First-principles data

CoMo2Ti [Imm2, no. 44], parallel spins by PBEsol -> theoretical band gap 0.00 eV
In5Sb3S3 [Pmm2, no. 25] by HSE06 -> theoretical band gap 0.35 eV
PdHf2Si2 [P4/mbm, no. 127] by PBEsol -> theoretical band gap 0.00 eV
Bi3Be4Cs [P4/mmm, no. 123] by mTASK -> theoretical band gap 0.68 eV